compound; system; method; remark; result
the reaction RhCp(CO)* → Rh(CO)* + (Cp)* on Rh(100); -; rev-vdW-DF2; "this method puts whole depositions too far uphill; a ligand is bound by another atom than usual; an adsorbate's ring lies on the surface, and has nearly left its metal"; reaction energy (each species adsorbed separately) -0.29 eV
(111) surface of nickel carrying 4.8 Br per nm² on the terrace; etch step *NiBr + *Br → NiBr2(g) (the Ni is an adatom, and takes Br from the terrace), surface area of 0.83 nm² per cell; RPBE//r²SCAN+rVV10; "not checked against measurements; another form of the site takes a further ligand with no barrier"; reaction energy (to the adsorbed products, before desorption) -0.60 eV
the reaction AlCpCl2* → AlCpCl* + Cl* on Al/Cu-terminated θ-CuAl2(101); -; RPBE//rev-vdW-DF2; this method puts whole depositions too far uphill; reaction energy (each species adsorbed separately) -0.15 eV
reaction SiH₂Cl₂* → SiHCl₂* + H* on Si-terminated Mo₃Si(110) precovered with 3.7 PF₃ per nm²; in-plane cell area 1.35 nm²; r²SCAN+rVV10//rev-vdW-DF2; "not checked against measurements; the layer rearranges into a higher form than its reference, and a lower one may exist; an adsorbed state may be short-lived"; reaction energy (each species adsorbed separately) -0.18 eV
the reaction WO(C2H5)F3* → WOF3* + C2H5* on W(110); -; optB88-vdW//rev-vdW-DF2; this method puts whole depositions too far uphill; reaction energy (each species adsorbed separately) -0.90 eV
Nb₂O₅ in non-crystalline form; reaction Nb-O + NH3 → Nb-NH2 + H-O of one molecule with one Nb-O bond, single site chosen for a low-energy product: bond length 1.86 Å, Nb under attack with 5 O neighbors, departing O with 2 Nb neighbors and a bond angle of 110°; rev-vdW-DF2 on r²SCAN+rVV10 geometries; "the same calculation in r2SCAN+rVV10 missed its lab check on reaction energies; a learned potential made the glass; other bonds change too; the search is unsure in glasses with a metal; the attacked bond doesn't fully break; counted from a lower form of the glass"; reaction energy (from the free gas and the empty glass, negative if favourable) -0.83 eV
Si(100)-(2×1), with one Cl on each dimer atom; "etch step (*Ge)(*Si)(*SiCl)SiCl + Cl(g) → (*Si)(*SiCl)SiCl2 + *Ge• (Cl• breaking the Si-Ge back bond, from the Si side; Ge in place of one of the site's Si neighbours), 1.18 nm² cell"; rev-vdW-DF2//r²SCAN+rVV10; "not checked against measurements; other bonds change too; without the halogen atom's spin-orbit coupling"; reaction energy (from the separated reactants to the product) -1.58 eV
α-cristobalite SiO2(101) with 4.9 single silanols per nm²; "reaction Zn-O-H* + SiH(NMe2)3 → Zn-O-SiH(NMe2)2* + HNMe2 (next cycle's ligand exchange; following O-H* + ZnMe2 → O-ZnMe* + CH4 and then O-ZnMe* + H2O → O-Zn(OH)* + CH4; the grafted Zn is bonded to one O and one OH of the surface), 1.63 nm² cell"; HSE06-D3(BJ)//r²SCAN+rVV10 with a ωB97M-V cluster correction; "not checked against measurements; the reference surface relaxed to a lower form"; reaction energy (from the separated reactants to the separated products) -0.71 eV
SiF₂I₂(ads) → SiF₂I(ads) + I(ads) on Ti₅Si₃(0001) with mixed Si/Ti termination; -; rev-vdW-DF2; "not checked against measurements; the program warned about an electronic state; an adsorbate has partly split"; reaction energy (each species adsorbed separately) -1.88 eV
Ge(110) surface with its remaining dangling bonds terminated by H; "reaction GeH3* + H* → GeH2* + H2(g) (elimination from an adsorbed fragment; the group's H leaves with the other site's H) at two bonded surface atoms (Ge-GeH3 and Ge-H), A = 1.36 nm² per surface cell"; rev-vdW-DF2//r²SCAN+rVV10; "not checked against measurements; other bonds change too"; "reaction energy (to the separated products) 1.05 eV; reaction energy (to the adsorbed products, before desorption) 1.00 eV; desorption energy of the gaseous product 0.05 eV"
amorphous Si-O-C network in which 9% of the atoms are C and none are H (model stoichiometry Si₄₂C₁₀O₆₄); reaction Si-O + H2S → Si-SH + H-O of one molecule with one Si-O bond, lowest value found among bonds of this type; r²SCAN+rVV10; "this method missed its lab check on reaction energies; the glass is a bond-switching model"; reaction energy (from the free gas and the empty glass, negative if favourable) -0.90 eV
bare α-Al2O3(0001); reaction SiH2(NHtBu)2 → SiH2(NHtBu)* + NHtBu* (dissociative adsorption), in-plane supercell area of 1.37 nm²; RPBE//r²SCAN+rVV10; "not checked against measurements; other bonds change too"; reaction energy (from the separated reactants to the product) -1.58 eV